First-principles data

* aqueous oxidation of the Si-Si bond of Si(OH)3-SiH2PH2 (a cluster model of phosphorus-doped silicon) by H2O2, stepwise oxidative pathway, 1 M etchant, 3 added explicit waters: ωB97M-V/SMD//B3LYP-D4 (remark: this method missed its lab check; in ωB97M-V/SMD it lies below a neighboring minimum, so is no barrier from that side) ΔG of TS2 vs. separated reactants (H transfer, 25 °C) 64.8 kJ/mol
* reaction Sc(Me-amd)Cp2(g) + 3 AlH3(N(CH3)3)(g) → Al3Sc(s) + 30/11 CpH(g) + 24/11 N(CH3)3(g) + 31/11 HCN(g) + 89/11 H2(g), Me-amd: N,N'-dimethylacetamidinate: CCSD(T) with measured sublimation enthalpies and rev-vdW-DF2's formation energy of the solid 298 K reaction enthalpy 7.96 eV
* cubic ordered Ga0.75Al0.25P (space group P-43m), F substitutional on P (FP), chemically ordered alloy: DD-RSH-CAM ε(0/2+) − Ev 0.98 eV, Ec − ε(0/2+) 1.39 eV
* N2 O1 Si2, recoiling O atom, sinoite structure with c < b < a, coordination 2 Si, 200-atom supercell at 0 K, recoil ≈3° away from [010], 74° from the nearest bond vector, path missing the Si atom 0.4 Å ahead by 1.6 Å, one trajectory with a 18.8 eV recoil: r²SCAN (remark: not checked against measurements) stored defect energy after relaxation 8.54 eV
* amorphous In2O3, In atom (with a share of the trapped electrons; neighbours O at 2.12, 2.13, 2.24 and 2.57 Å; nearest metal In at 2.86 Å; 1.87 Å from the defect) at an O vacancy (charge 0; the missing O was bonded to 4 In; nearest metals In at 1.9 Å, In at 2.1 Å, In at 2.3 Å, In at 2.8 Å and In at 3.9 Å): LAK ΔSCF on r2SCAN geometries (remark: not checked against measurements; a learned potential made the glass; the structure isn't a minimum in HSE06; it may ionize in a larger cell) In 3d XPS binding energy shift vs. the mean over In atoms in the defect-free film -0.34 eV
* surface reaction Si3H8* → SiH3SiHSiH3* + H* over CoSi(100) (Co/Si termination) at a Me-amd coverage of 3.2 per nm², 1.56 nm² cell, Me-amd: N,N'-dimethylacetamidinate: r2SCAN+rVV10//rev-vdW-DF2 (remark: the same calculation in rev-vdW-DF2 missed its lab check on clean surfaces' barriers; it may split as it lands; the layer has a lower arrangement that the search missed; the barrier may be far too high, as the path may not begin at the reactant's lowest pose; the slab's lower magnetic state isn't used) Ea from the adsorbed reactant 0.75 eV
* regular Al-O bond adjacent to the Al2O3/4H-SiC(0001) interface, 1.3 Å into the amorphous Al2O3 from interface 1, the Si face, (0001), of 4H-SiC against Al2O3, total charge 0, reaction: Al-O + H2O → Al-OH + H-O: HSE06 + transition-state theory with a kT/h prefactor (remark: one path at one site in one model; an end point may not be fully relaxed; r2SCAN's zero-point terms may not suit the hybrids; not checked against measurements) lg(kf/s⁻¹), ZPE-corrected, at 125 °C -2.8, lg(kf/s⁻¹), ZPE-corrected, at 400 °C 3.8, log10 of the ZPE-corrected reverse rate constant in s⁻¹ at 125 °C 10.7, log10 of the ZPE-corrected reverse rate constant in s⁻¹ at 400 °C 11.9
* amorphous In-Ga-Zn-O (In:Ga:Zn = 2:1:3), O atom (bonded to 4 Zn; 3.82 Å from the defect) at interstitial H (charge -1; as a hydroxyl; nearest metals Zn at 2.5 Å, Ga at 2.7 Å, Zn at 2.7 Å, In at 2.9 Å and In at 2.9 Å): LAK on r2SCAN geometries (remark: such values missed their lab check; a learned potential made the glass; it may ionize in a larger cell; metals trap two of the electrons, and in HSE06 such forms are almost never as stable as charge +1; includes a lasting rearrangement of the glass) NQCC C_Q for ¹⁷O -1.30 MHz
* saturated AlN(10-10) with one Al–OH bond per topmost Al and one N–H bond per topmost N, band of the N-H stretch of hydrogen-bonded NH bonded to three Al (one mode per cell) at the reacting site after the step O-H* + HfCl4 → O-HfCl3* + HCl, cell covering 0.9 square nanometres: r2SCAN+rVV10 (remark: the product may have lower forms) mean bond distance of the stretching bonds 1.032 Å, Cartesian force constant of the bonded pair projected onto the bond axis 35.6 eV/Å², HB length (H...O) 2.17 Å
* a regular O atom near the interface of amorphous SiO2 on rutile SnO2(101), 3.7 Å into the amorphous SiO2 from interface 1, total charge +1, reaction: O-H → H on another O, sought towards the channel's middle: r²SCAN (remark: one path at one site in one model; a higher saddle may be missing; the reactants have a lower arrangement; not checked against measurements) Ea,fwd 0.56 eV
* cubic OsSi (osmium silicide) (space group Pm-3m), rearranged defect that began as N on Os's site: PBEsol + defect scattering theory (remark: not checked against measurements; a host atom left its site as it relaxed; spin-orbit coupling would change it; another form has nearly the same energy) specific residual resistivity (dilute limit) 26.3 μΩ cm per at.%
* I loss from SiI3* to give SiI2* and I* on the Si-terminated (10-11) facet of hexagonal-phase MoSi2: r2SCAN+rVV10//rev-vdW-DF2 (remark: not checked against measurements; the surface itself rearranges; an adsorbate has partly split) reaction energy with each species adsorbed separately -0.84 eV